[PBEsol] CdP2 (No. 98), lattice parameters set to CdAs2 values: mean distance to the closest neighbouring atom = 2.396 Å, mean bond length between the P site and its 4 nearest neighbours = 2.477 Å
[PBE] SnSi7Ge8 (Cm), +2.4% biaxial strain in the (100) plane, other dimensions held: mean distance to the closest neighbouring atom = 2.460 Å, shortest Ge nearest-neighbour distance = 2.415 Å, d_max from Ge to its first coordination shell = 2.689 Å